Calculated properties

PdPtSi2 (space group Pmn21), +2% biaxial strain in the (001) plane / DFT (r2SCAN) / longest distance from Pd to its first shell of neighbours 2.932 Å / strain normal to the (001) plane -1.905 %
FeNiPdPt (space group Pmmm) / DFT (PBE) / longest distance from Pd to its first shell of neighbours 2.728 Å
PdSn4 (space group Ccce), -2.25% biaxial strain in the (100) plane / DFT (PBE) / longest distance from Pd to its first shell of neighbours 2.844 Å / strain normal to the (100) plane 1.889 %
GePdPt2Si3Ti (space group Pm), -2.25% uniaxial strain along [001] / DFT (PBEsol) / longest distance from Pd to its first shell of neighbours 3.017 Å / mean transverse strain 0.911 %